We ran r2SCAN meta-GGA on Cl migration by the interstitial mechanism in TaN (P-62m) (at rest Cl takes a site of N and pushes that atom out, at the highest saddle for diffusion in three dimensions, Cl next to 4 Ta and 6 N, host N displaced off the lattice sites) and found that its shortest Cl-Ta interatomic distance is 2.23 angstrom, its shortest Cl-N interatomic distance is 2.38 angstrom, its distance from Cl to the nearest occupied ideal Ta lattice site is 1.84 angstrom and its shortest Cl–V_N distance is 2.2 angstrom.